DFT results

Formula  Symmetry  System  experimental value  Method  Remark  Result
Ir5 Nb3  Amm2  -  -  MS1  -  density of states within about 0.4 eV of the Fermi level 0.622 states/eV per atom
Si4 Ta1 W1  P4/mmm  (110)-oriented surface, 9.1 Å thick layer  -  r2SCAN  -  surface energy 2.40 J/m²
As2 Ga1 In1  C222  neutral In-on-As antisite defect (site 2 of 2), 24-atom host supercell  -  PBEsol  doubtful  net spin moment of the cell 0.193 μB; largest spin moment on one atom 0.022 μB
Al8 As7 P1  R3  neutral P interstitial, 64-atom host supercell  -  HLE16  -  calculated widest gap near the Fermi level 0.516 eV; calculated gap between filled and empty levels 0.516 eV
tetragonal dizinc titanate  -  Ag replacing Zn (6-fold site), 1-in-8 replacement  -  r2SCAN  -  calculated gap between filled and empty levels 0.144 eV
Mg4 Sr1  I4/m  (100)-oriented surface, 10.8 Å thick layer  -  HISS  -  calculated band gap 0.00 eV
Mn1 S4 Y2  Cmc2$_{1}$  neutral Y vacancy (7-fold site), 28-atom cell, chemical potentials of the pure elements  -  r2SCAN+rVV10  not the ground state  formation energy 7.73 eV
As2 Ba1 O8 Zr1  C2/m  Y replacing Ba, 1-in-4 replacement  -  HSE06  -  calculated widest gap near the Fermi level 5.218 eV; calculated gap between filled and empty levels 0.000 eV
triiron silicide  P6$_{3}$/mmc  In replacing Si, 25% In substitution  -  PBEsol  -  lattice constant a 5.066 Å; lattice constant c 4.114 Å; mean distance from the doped site to its 12 nearest neighbours 2.574 Å; change in volume per atom 8.175 %
Ge3 Mg4 Sn1 Sr2  C222  -  -  HISS  doubtful  density of states within about 0.4 eV of the Fermi level 0.137 states/eV per atom
elemental selenium  Cmcm  (010)-oriented surface, 7.8 Å thick layer  Se (P3121): mean surface energy = 0.291 J/m² (sessile drop)  PBEsol  -  surface energy 0.50 J/m²
Ti4GeSi  P4/mcc  (101) surface, 7.7 Å film  -  r2SCAN  -  surface energy 2.11 J/m²